Formula, Symmetry, Case, Functional, Calculated VBM–CBM gap [eV], measured
Sn2SSe, Pmn2_1, -, HSE06, 0.92, -
tungsten oxide WO3, Im-3, shear strain of +1.8% between the [001] and [110] directions, PBE, 0.59, unstrained WO3 (P21/c): band gap 2.7 eV (indirect)
scheelite-type HfGeO4, -, -, HSE06@PBE, 5.98, -
tetragonal PbTiO3, -, "uniaxial strain ∥ [100]: +3%, transverse dimensions constant", GW (G₀W₀@PBEsol), 3.87, -
TiW intermetallic, Cmmm, under uniaxial strain of +1.5% in the [010] direction, r2SCAN, 0.00, -
chromium iron ruthenium nitride Cr2FeRuN, P4/mmm, under an applied pressure of 1.5 GPa, LDA (VWN), 0.00, -
alpha-MgCl2, R-3m, "(0001) biaxial strain, ε = +2%", WC, 5.18, unstrained MgCl2 (R-3m): band gap 9.2 eV
Ti2VSnSe8, P-3m1, on the lattice of Hf2VSnSe8, vdW-DF-cx, 0.00, -
NaCuO, I4/mmm, -, PBEsol+U, 1.73, -
magnesium zinc selenide Mg5ZnSe6, R3, -, HSE06@PBE, 3.19, -
In4Se3S, P3m1, -, HSE06@PBE, 1.00, -
Ge3Si3N8, Pm, "+1.5% biaxial strain in the (100) plane, other dimensions held", PBE+D3(BJ), 2.85, -
NiZnGa2 intermetallic, P-3m1, under an applied pressure of 4 GPa, PBEsol, 0.00, -
Mg3SSeTe, P3m1, under an applied pressure of 2 GPa, HSE03, 2.13, -
HgSiO3, C2/m, in the unit cell of HgGeO3, PBE, 0.15, -
HfSi3O8, C2/m, -, HSE06@PBE, 5.51, -